formula & space group & system & method & remark & principal ⁸⁹Y hyperfine value (smallest in size) [MHz] & principal ⁸⁹Y hyperfine value (middle in size) [MHz] & principal ⁸⁹Y hyperfine value (largest in size) [MHz] \\
\hline
cubic Y2O3 & Ia-3 & N on O's site next to N on O's site, charge +2, spin 1, about C2 symmetry, nucleus: Y with 5 O at 2.17 to 2.28 Å and 1 N at 2.56 Å, 2.56 Å from the atom with the most spin, mean of 4 alike & HSE06 & the isotropic part lacks core polarization & -8.23 & -8.29 & -12.2 \\
wurtzite AlN & P6$_3$mc & nearest-neighbor Ti$_{Al}$–Y$_{Al}$ pair, charge -1, spin 1, about Cs symmetry, nucleus: Y with 5 N at 2.12 to 2.80 Å, part of the defect, 3.11 Å from the atom with the most spin & HSE06 & hardly checked against measurements for such a metal; the isotropic part lacks core polarization & 0.48 & 1.51 & 2.06 \\